1. a-HfO<sub>2</sub> (6.7 OH/nm²), inhibitor layer of benzaldehyde (bound by benzaldehyde → benzaldehyde*), 1.19 nm² cell: rev-vdW-DF2//r2SCAN+rVV10 (remark: r2SCAN+rVV10 missed its lab check on layers' densities and losses; one more molecule would fit; one patch of a glass that a learned potential made; this layer may not form) saturation coverage (until sites run out or further molecules gain over 0.5 eV less than the first) 1.7 molecules per nm²
2. amorphous SiO<sub>2</sub> with a methylated surface, used as a model of SiOCH, having 2.8 Si-CH<sub>3</sub> and 1.4 OH per square nanometer, inhibitor layer of butanoic acid (bound by nPrCOOH + OH* → C4H7O2* + H2O), 1.45 nm² cell: ωB97M-V//r2SCAN+rVV10 (remark: r2SCAN+rVV10 missed its lab check on layers' densities and losses; another form might fill its gaps; one patch of a glass that a learned potential made; the slab may have a lower form) saturation coverage (until sites run out or further molecules gain over 0.6 eV less than the first) 0.7 molecules per nm²
3. clean Cu(111) surface, inhibitor layer of phenylphosphonic acid (bound by PhPO3H2 → PC6H6O3* + ½ H2), 1.48 nm² cell: optB88-vdW//r2SCAN+rVV10 (remark: r2SCAN+rVV10 missed its lab check on layers' densities and losses) saturation coverage (until sites run out or further molecules gain over 1.2 eV less than the first) 4.7 molecules per nm²
4. a-Al<sub>2</sub>O<sub>3</sub> (7.2 OH/nm²), inhibitor layer of HCOOH (bound by HCOOH + OH* → CHO2* + H2O), 1.11 nm² cell: rev-vdW-DF2//r2SCAN+rVV10 (remark: r2SCAN+rVV10 missed its lab check on layers' densities and losses; one patch of a glass that a learned potential made; sensitive to the site; the slab has a lower form) saturation coverage (until sites run out or further molecules gain over 0.8 eV less than the first) 4.5 molecules per nm²
5. clean Mo(110) surface, inhibitor layer of butanal (bound by butanal → C4H7O* + ½ H2), 1.54 nm² cell: rev-vdW-DF2//r2SCAN+rVV10 (remark: r2SCAN+rVV10 missed its lab check on layers' densities and losses) saturation coverage (until sites run out or further molecules gain over 1.9 eV less than the first) 5.2 molecules per nm²
6. clean W(110) surface, inhibitor layer of butylphosphonic acid (bound by BuPO3H2 → PC4H10O3* + ½ H2), 1.48 nm² cell: r2SCAN+rVV10 (remark: this method missed its lab check on layers' densities and losses; its electronic state is in doubt) saturation coverage (until sites run out or further molecules gain over 2.0 eV less than the first) 5.4 molecules per nm²
7. amorphous Si<sub>3</sub>N<sub>4</sub> slab terminated by F (4.3 per nm²) and NH (4.3 per nm²), inhibitor layer of aniline (bound by aniline → C6H6N* + H*, opening a bond of the surface), 1.16 nm² cell: HSE06-D3(BJ)//r2SCAN+rVV10 (remark: r2SCAN+rVV10 missed its lab check on layers' densities and losses; one patch of a glass that a learned potential made; the slab has a lower form; this layer may not form) saturation coverage (until sites run out or further molecules gain over 0.8 eV less than the first) 3.4 molecules per nm²
8. clean Ru(0001) surface, inhibitor layer of pivalic acid (bound by tBuCOOH → C5H9O2* + ½ H2), 1.57 nm² cell: rev-vdW-DF2//r2SCAN+rVV10 (remark: r2SCAN+rVV10 missed its lab check on layers' densities and losses) saturation coverage (until sites run out or further molecules gain over 1.3 eV less than the first) 3.8 molecules per nm²